- kyawthuite (BiSbO4) (space group C2/c): r2SCAN+rVV10 mass per unit volume 8.48 g cm⁻³, energy relative to competing phases -81 meV/atom, atomization energy per atom 4.38 eV atom⁻¹
- rhombohedral MgZr2 (space group R-3m): optB86b-vdW mass per unit volume 4.98 g cm⁻³, energy relative to competing phases 58 meV/atom, density of states at the Fermi level 0.62 per eV per atom
- monoclinic Sr2Ga2GeO7 (space group P2_1): r2SCAN mass per unit volume 4.74 g cm⁻³, energy relative to competing phases -31 meV/atom, atomization energy per atom 5.27 eV atom⁻¹
- rhombohedral Bi6MoO12 (space group R-3): r2SCAN mass per unit volume 8.75 g cm⁻³, energy relative to competing phases 31 meV/atom, atomization energy per atom 4.29 eV atom⁻¹
- D03 Fe3Ni: r2SCAN mass per unit volume 8.10 g cm⁻³, energy relative to competing phases 27 meV/atom, atomization energy per atom 4.70 eV atom⁻¹, density of states at the Fermi level 0.69 per eV per atom
- monoclinic Cu2MgGeSeS3 (space group Cm): r2SCAN mass per unit volume 4.14 g cm⁻³, energy relative to competing phases 22 meV/atom, atomization energy per atom 3.78 eV atom⁻¹
- α-Sr2CrO4: r2SCAN mass per unit volume 5.38 g cm⁻³, energy relative to competing phases 7 meV/atom, density of states at the Fermi level 0.24 per eV per atom
- orthorhombic In3Sb2Te (space group Immm): r2SCAN+rVV10 mass per unit volume 7.02 g cm⁻³, energy relative to competing phases 88 meV/atom, atomization energy per atom 2.86 eV atom⁻¹, density of states at the Fermi level 0.38 per eV per atom
- Sc2In3Al (space group Cmmm): r2SCAN mass per unit volume 5.98 g cm⁻³, energy relative to competing phases 40 meV/atom, atomization energy per atom 3.58 eV atom⁻¹, density of states at the Fermi level 0.48 per eV per atom
- CdAlSbTe (space group R3m): r2SCAN mass per unit volume 5.03 g cm⁻³, energy relative to competing phases 18 meV/atom, atomization energy per atom 2.77 eV atom⁻¹
- monoclinic BiScO4 (space group P2/c): r2SCAN+rVV10 mass per unit volume 7.04 g cm⁻³, energy relative to competing phases 18 meV/atom, atomization energy per atom 5.23 eV atom⁻¹
- orthorhombic Ag2CdSiS4 (space group Pmn2_1): r2SCAN mass per unit volume 4.53 g cm⁻³, energy relative to competing phases -13 meV/atom, atomization energy per atom 3.48 eV atom⁻¹
- monoclinic GaV3O8 (space group Cm): r2SCAN+U mass per unit volume 4.26 g cm⁻³, energy relative to competing phases 32 meV/atom
- MnWO4 (space group P2/c): r2SCAN mass per unit volume 7.35 g cm⁻³, energy relative to competing phases -89 meV/atom, atomization energy per atom 6.05 eV atom⁻¹ [observed: density = 7.12 g/cm³ (huebnerite)]
- monoclinic Na3SbO4 (trisodium antimonate) (space group P2/c): r2SCAN mass per unit volume 4.37 g cm⁻³, energy relative to competing phases -96 meV/atom, atomization energy per atom 3.96 eV atom⁻¹
- MnPd6Tl (space group I4mm): r2SCAN mass per unit volume 11.85 g cm⁻³, energy relative to competing phases 13 meV/atom, atomization energy per atom 4.03 eV atom⁻¹, density of states at the Fermi level 0.67 per eV per atom
- orthorhombic Mg3WN4 (space group Pmn2_1): r2SCAN mass per unit volume 5.05 g cm⁻³, energy relative to competing phases -153 meV/atom, atomization energy per atom 5.11 eV atom⁻¹
- delafossite LaCuO2: r2SCAN+rVV10 mass per unit volume 5.43 g cm⁻³, energy relative to competing phases 55 meV/atom, atomization energy per atom 6.01 eV atom⁻¹
- orthorhombic NaCu2NbS4 (space group Ama2): r2SCAN mass per unit volume 3.22 g cm⁻³, energy relative to competing phases 25 meV/atom, atomization energy per atom 4.27 eV atom⁻¹
- orthorhombic Tb2Ni3B6 (space group Cmmm): r2SCAN mass per unit volume 8.01 g cm⁻³, energy relative to competing phases 14 meV/atom, density of states at the Fermi level 0.31 per eV per atom
- cubic Zr4BN3 (space group Pm-3m): r2SCAN mass per unit volume 6.87 g cm⁻³, energy relative to competing phases 21 meV/atom, atomization energy per atom 7.08 eV atom⁻¹, density of states at the Fermi level 0.30 per eV per atom
- orthorhombic Rb3Ga2As2 (space group Immm): LDA mass per unit volume 4.31 g cm⁻³, energy relative to competing phases 2 meV/atom, density of states at the Fermi level 0.33 per eV per atom
- Mo3Mn3B4 (space group Amm2): r2SCAN mass per unit volume 8.02 g cm⁻³, energy relative to competing phases 25 meV/atom, atomization energy per atom 5.58 eV atom⁻¹, density of states at the Fermi level 0.31 per eV per atom
- trigonal Sc6HO (space group P-31c): revTPSS mass per unit volume 3.33 g cm⁻³, density of states at the Fermi level 1.36 per eV per atom